Simulation summary

Calculations on Bi2In2OS5 (#1) (-2.25% biaxial strain in the (010) plane) with HSE06 yield a calculated minimum direct energy gap of 2.373 eV.